DFT results

orthorhombic CuCa2Si3 [Fmmm]
functional: DFT (r2SCAN)
remark: metallic, and in good metals electrons carry most of the heat
Pugh's ratio B/G: 1.27
longitudinal wave speed c_L: 6.94 km s⁻¹
transverse speed of sound: 4.31 km s⁻¹
average acoustic velocity: 4.75 km s⁻¹
Debye characteristic temperature: 519 K
minimum lattice contribution to the thermal conductivity: 1.2 W/mK

TiNiIr2 [P4/mmm]
functional: DFT (r2SCAN)
remark: metallic, and in good metals electrons carry most of the heat
Pugh's ratio B/G: 1.81
longitudinal wave speed c_L: 5.66 km s⁻¹
transverse speed of sound: 3.20 km s⁻¹
average acoustic velocity: 3.55 km s⁻¹
Debye characteristic temperature: 446 K
minimum lattice contribution to the thermal conductivity: 1.2 W/mK

monoclinic PdY5S4 [C2/m]
functional: DFT (r2SCAN)
remark: metallic, and in good metals electrons carry most of the heat
Pugh's ratio B/G: 1.80
longitudinal wave speed c_L: 5.42 km s⁻¹
transverse speed of sound: 3.06 km s⁻¹
average acoustic velocity: 3.40 km s⁻¹
Debye characteristic temperature: 363 K
minimum lattice contribution to the thermal conductivity: 0.82 W/mK

monoclinic Au2Pd6Fe [C2/m]
functional: DFT (r2SCAN)
remark: metallic, and in good metals electrons carry most of the heat
Pugh's ratio B/G: 3.42
longitudinal wave speed c_L: 4.33 km s⁻¹
transverse speed of sound: 1.99 km s⁻¹
average acoustic velocity: 2.24 km s⁻¹
Debye characteristic temperature: 269 K
minimum lattice contribution to the thermal conductivity: 0.75 W/mK

monoclinic LaSb3S6 [P21/m]
functional: r2SCAN+rVV10
Pugh's ratio B/G: 1.85
longitudinal wave speed c_L: 3.55 km s⁻¹
transverse speed of sound: 1.99 km s⁻¹
average acoustic velocity: 2.21 km s⁻¹
Debye characteristic temperature: 224 K
minimum lattice contribution to the thermal conductivity: 0.48 W/mK

orthorhombic Ag3PdBa4 [Pmm2]
functional: DFT (r2SCAN)
remark: metallic, and in good metals electrons carry most of the heat
Pugh's ratio B/G: 2.13
longitudinal wave speed c_L: 2.65 km s⁻¹
transverse speed of sound: 1.42 km s⁻¹
average acoustic velocity: 1.59 km s⁻¹
Debye characteristic temperature: 145 K
minimum lattice contribution to the thermal conductivity: 0.29 W/mK

Ba2Ag3In5 [P-4m2]
functional: DFT (r2SCAN)
remark: metallic, and in good metals electrons carry most of the heat
Pugh's ratio B/G: 3.45
longitudinal wave speed c_L: 3.04 km s⁻¹
transverse speed of sound: 1.39 km s⁻¹
average acoustic velocity: 1.56 km s⁻¹
Debye characteristic temperature: 153 K
minimum lattice contribution to the thermal conductivity: 0.35 W/mK

C40H26Br2 [C2]
functional: r2SCAN+rVV10
Pugh's ratio B/G: 2.59
longitudinal wave speed c_L: 3.24 km s⁻¹
transverse speed of sound: 1.64 km s⁻¹
average acoustic velocity: 1.83 km s⁻¹
Debye characteristic temperature: 250 K
minimum lattice contribution to the thermal conductivity: 0.76 W/mK

trigonal Bi2RaO6 [P-31m]
functional: DFT (r2SCAN)
Pugh's ratio B/G: 2.44
longitudinal wave speed c_L: 3.92 km s⁻¹
transverse speed of sound: 2.02 km s⁻¹
average acoustic velocity: 2.26 km s⁻¹
Debye characteristic temperature: 256 K
minimum lattice contribution to the thermal conductivity: 0.64 W/mK

monoclinic C8H11N3O4 [P21]
functional: r2SCAN+rVV10
Pugh's ratio B/G: 2.72
longitudinal wave speed c_L: 4.61 km s⁻¹
transverse speed of sound: 2.29 km s⁻¹
average acoustic velocity: 2.57 km s⁻¹
Debye characteristic temperature: 376 K
minimum lattice contribution to the thermal conductivity: 1.2 W/mK

rhombohedral ScY3La4Se8 [R-3m]
functional: r2SCAN+rVV10
remark: metallic, and in good metals electrons carry most of the heat
Pugh's ratio B/G: 2.20
longitudinal wave speed c_L: 4.60 km s⁻¹
transverse speed of sound: 2.45 km s⁻¹
average acoustic velocity: 2.73 km s⁻¹
Debye characteristic temperature: 277 K
minimum lattice contribution to the thermal conductivity: 0.61 W/mK

hexagonal Al3Hf4C6 [P63/mmc]
functional: DFT (r2SCAN)
remark: metallic, and in good metals electrons carry most of the heat
Pugh's ratio B/G: 1.22
longitudinal wave speed c_L: 7.01 km s⁻¹
transverse speed of sound: 4.39 km s⁻¹
average acoustic velocity: 4.83 km s⁻¹
Debye characteristic temperature: 629 K
minimum lattice contribution to the thermal conductivity: 1.7 W/mK